{"formula": "BaSe3S4", "sg": "P3", "xc": "r2SCAN+rVV10", "bulk modulus [GPa]": 18}